Computed values

We ran PBEsol+DMFT on WMoRhPt (space group Pmmm) and found that its largest screened d-shell local moment in the paramagnetic phase is 0.176 μ_B, its largest instantaneous d-electron local moment is 1.751 μ_B and its quasi-particle mass in units of the bare band mass is 1.101.
We ran PBEsol+DMFT on V5Pt (space group Cmmm) and found that its largest screened d-shell local moment in the paramagnetic phase is 0.222 μ_B, its largest instantaneous d-electron local moment is 1.931 μ_B and its quasi-particle mass in units of the bare band mass is 1.277.
We ran PBEsol+DMFT on A15 Mo3Ge (space group Pm-3n) and found that its largest screened d-shell local moment in the paramagnetic phase is 0.055 μ_B, its largest instantaneous d-electron local moment is 1.749 μ_B and its quasi-particle mass in units of the bare band mass is 1.101.
We ran PBEsol+DMFT on TiMoS3Se (space group P3m1) and found that its largest screened d-shell local moment in the paramagnetic phase is 0.094 μ_B, its largest instantaneous d-electron local moment is 1.467 μ_B and its quasi-particle mass in units of the bare band mass is 1.082.
When Co2Sn3 (space group P-3m1) is calculated with PBEsol+DMFT, the largest screened d-shell local moment in the paramagnetic phase is 0.112 μ_B, the largest instantaneous d-electron local moment is 1.340 μ_B and the quasi-particle mass in units of the bare band mass is 1.322.
When gamma′-Ni3Al (uniaxially strained by -1% along [001]) is calculated with PBEsol+DMFT, the largest screened d-shell local moment in the paramagnetic phase is 0.156 μ_B, the largest instantaneous d-electron local moment is 1.001 μ_B and the quasi-particle mass in units of the bare band mass is 1.651.
We ran PBEsol+DMFT on TiGaAl (space group P4/nmm) and found that its largest screened d-shell local moment in the paramagnetic phase is 0.161 μ_B, its largest instantaneous d-electron local moment is 1.661 μ_B and its quasi-particle mass in units of the bare band mass is 1.173.
We ran PBEsol+DMFT on Ni2In-type MnCoGe (uniaxially strained by +1.5% along [11-20]) and found that its largest screened d-shell local moment in the paramagnetic phase is 3.151 μ_B and its largest instantaneous d-electron local moment is 3.390 μ_B.
When NbAl3 (space group Pm-3m) is calculated with PBEsol+DMFT, the largest screened d-shell local moment in the paramagnetic phase is 0.131 μ_B, the largest instantaneous d-electron local moment is 1.705 μ_B and the quasi-particle mass in units of the bare band mass is 1.070.
When SnMoTe4 (space group P-6m2) is calculated with PBEsol+DMFT, the largest screened d-shell local moment in the paramagnetic phase is 0.063 μ_B, the largest instantaneous d-electron local moment is 1.803 μ_B and the quasi-particle mass in units of the bare band mass is 1.008.
We ran PBEsol+DMFT on Co2Al2Ge (space group P-3m1) and found that its largest screened d-shell local moment in the paramagnetic phase is 0.125 μ_B, its largest instantaneous d-electron local moment is 1.331 μ_B and its quasi-particle mass in units of the bare band mass is 1.298.
When YTi2N3 (space group P-3m1) (same cell size and shape as YHf2N3) is calculated with PBEsol+DMFT, the largest screened d-shell local moment in the paramagnetic phase is 0.132 μ_B, the largest instantaneous d-electron local moment is 1.404 μ_B and the quasi-particle mass in units of the bare band mass is 1.222.